Simulation summary

When LaYSc2O6 [P4/mmm] is calculated with ωB97X, the calculated direct band gap is 8.959 eV.
When BiIn$_2$ [Fm-3m, #225] is calculated with r²SCAN, the electronic DOS in a window of about ±0.2 eV centered on the Fermi energy is 0.714 states/eV per atom.
We ran PET-OMat-S (machine-learned potential) on Fe$_8$MnNi [P3m1, #156] and found that its Hill-averaged shear modulus G$_H$ is 121.9 GPa, its Young's modulus (Voigt–Reuss–Hill average) is 294.5 GPa, its C$_{11}$ is 352.0 GPa, its C$_{12}$ is 93.42 GPa, its C$_{13}$ is 62.89 GPa and its C$_{33}$ is 367.8 GPa.
When SnU [I4$_1$/amd, #141] is calculated with PBEsol, the enthalpy of formation is 0.11 eV per atom.